{"compound": "non-crystalline In–Ga–Zn oxide with [In]:[Ga]:[Zn] = 2:2:1", "system": "O atom (of a hydroxyl; neighbours Zn at 2.10 Å (which has 5 O), In at 2.23 Å (5 O), Ga at 2.30 Å (4 O); H at 0.970 Å; 0.97 Å from the defect) at interstitial H (charge -1; as a hydroxyl; nearest metals Zn at 2.5 Å, Ga at 2.5 Å, In at 2.7 Å, Ga at 2.8 Å and Ga at 2.8 Å)", "method": "r2SCAN meta-GGA", "remark": "not checked against measurements; a learned potential made the glass; metals trap two of the electrons, and in HSE06 such forms are almost never as stable as charge +1; without the cell's charged background, about 0.2 eV higher per unit of positive charge; with the core hole its sign may differ", "initial-state O 1s core-level binding energy shift relative to the O average in the defect-free film [eV]": 0.71, "ΔE_B(O 1s, initial state) with respect to the same site in the defect-free cell [eV]": -0.25}
{"compound": "amorphous indium-gallium oxide (1:2 In:Ga)", "system": "O atom (bonded to 3 Ga; 3.22 Å from the defect) at an O vacancy holding two H (charge +2; as one H on metal and a hydroxyl; the missing O was bonded to 4 Ga; nearest metals Ga at 1.8 Å, Ga at 2.0 Å, Ga at 2.2 Å, Ga at 2.2 Å and Ga at 3.3 Å)", "method": "r2SCAN meta-GGA", "remark": "not checked against measurements; a learned potential made the glass; without the cell's charged background, about 0.2 eV higher per unit of positive charge; with the core hole its sign may differ", "initial-state O 1s core-level binding energy shift relative to the O average in the defect-free film [eV]": 0.37, "ΔE_B(O 1s, initial state) with respect to the same site in the defect-free cell [eV]": 0.12}
{"compound": "amorphous gallium-zinc oxide (1:5 Ga:Zn)", "system": "O atom (bonded to 2 Ga and 1 Zn; 3.75 Å from the defect) at interstitial H (charge -1; as a hydroxyl; nearest metals Ga at 2.4 Å, Zn at 2.5 Å, Zn at 2.5 Å, Zn at 2.6 Å and Zn at 3.0 Å)", "method": "r2SCAN meta-GGA", "remark": "not checked against measurements; a learned potential made the glass; it may ionize in a larger cell; metals trap two of the electrons, and in HSE06 such forms are almost never as stable as charge +1; includes a lasting rearrangement of the glass; without the cell's charged background, about 0.2 eV higher per unit of positive charge; with the core hole its sign may differ", "initial-state O 1s core-level binding energy shift relative to the O average in the defect-free film [eV]": 0.05, "ΔE_B(O 1s, initial state) with respect to the same site in the defect-free cell [eV]": -0.15}
{"compound": "amorphous In-Ga-Zn oxide (In:Ga:Zn = 2:1:1)", "system": "O atom (bonded to 3 In; 2.94 Å from the defect) at an O vacancy holding two H (charge +2; as one H on metal and a hydroxyl; the missing O was bonded to 3 In; nearest metals In at 1.9 Å, In at 2.1 Å, In at 2.3 Å, In at 3.1 Å and Ga at 3.3 Å)", "method": "r2SCAN meta-GGA", "remark": "not checked against measurements; a learned potential made the glass; without the cell's charged background, about 0.2 eV higher per unit of positive charge; with the core hole its sign may differ", "initial-state O 1s core-level binding energy shift relative to the O average in the defect-free film [eV]": -0.23, "ΔE_B(O 1s, initial state) with respect to the same site in the defect-free cell [eV]": -0.07}